Computed values

NPtV2 in #166
functional: DFT-r2SCAN
field gradient Vzz (V): -0.45 ×10²¹ V/m²
field gradient's asymmetry (V): 0.00
quadrupole coupling size (V): 0.562 MHz
highest NQR line (V): 0.120 MHz
field gradient Vzz (N): 0.06 ×10²¹ V/m²
field gradient's asymmetry (N): 0.00

La2Ni3Sn5 in #72
functional: DFT-r2SCAN
field gradient Vzz (La): 1.78 ×10²¹ V/m²
field gradient's asymmetry (La): 0.49
quadrupole coupling size (La): 8.88 MHz
highest NQR line (La): 1.86 MHz

pyrochlore terbium stannate
functional: DFT-r2SCAN
field gradient Vzz (Sn): 9.32 ×10²¹ V/m²
field gradient's asymmetry (Sn): 0.00

Hf9TiIn2 in P4/mmm
functional: DFT-r2SCAN
field gradient Vzz (Ti): -2.64 ×10²¹ V/m²
field gradient's asymmetry (Ti): 0.00
quadrupole coupling size (Ti): 15.7 MHz
highest NQR line (Ti): 3.37 MHz
field gradient Vzz (In): 2.62 ×10²¹ V/m²
field gradient's asymmetry (In): 0.00

Mo2S3Te in #156
functional: r²SCAN+rVV10
field gradient Vzz (Te): -20.1 ×10²¹ V/m²
field gradient's asymmetry (Te): 0.00

ScTa2Ru5B2 in Cmmm
functional: DFT-r2SCAN
field gradient Vzz (Sc): -1.89 ×10²¹ V/m²
field gradient's asymmetry (Sc): 0.87
quadrupole coupling size (Sc): 10.0 MHz
highest NQR line (Sc): 1.98 MHz

Sr3CaFe4O12 in P4/mmm
functional: r²SCAN+U
field gradient Vzz (Ca): -0.24 ×10²¹ V/m²
field gradient's asymmetry (Ca): 0.00
quadrupole coupling size (Ca): 0.232 MHz
highest NQR line (Ca): 0.050 MHz

YVGe in P4/nmm
functional: DFT-r2SCAN
field gradient Vzz (Ge): 1.61 ×10²¹ V/m²
field gradient's asymmetry (Ge): 0.00
quadrupole coupling size (Ge): 7.65 MHz
highest NQR line (Ge): 1.27 MHz

Mg10Pd2Sr in #69
functional: DFT-r2SCAN
field gradient Vzz (Sr): 1.93 ×10²¹ V/m²
field gradient's asymmetry (Sr): 0.25
quadrupole coupling size (Sr): 14.3 MHz
highest NQR line (Sr): 2.37 MHz
field gradient Vzz (Pd): -8.21 ×10²¹ V/m²
field gradient's asymmetry (Pd): 0.40

RbHgSbSe3 in P21/c
functional: r²SCAN+rVV10
field gradient Vzz (Rb): -2.04 ×10²¹ V/m²
field gradient's asymmetry (Rb): 0.57
quadrupole coupling size (Rb): 6.59 MHz
highest NQR line (Rb): 3.47 MHz
field gradient Vzz (Sb): -19.0 ×10²¹ V/m²
field gradient's asymmetry (Sb): 0.18

Pd2AuIn in Pmma
functional: DFT-r2SCAN
field gradient Vzz (In): -5.26 ×10²¹ V/m²
field gradient's asymmetry (In): 0.59
quadrupole coupling size (In): 98.2 MHz
highest NQR line (In): 15.9 MHz

α′H-C2S in #62
functional: DFT-r2SCAN
field gradient Vzz (Si): 0.76 ×10²¹ V/m²
field gradient's asymmetry (Si): 0.79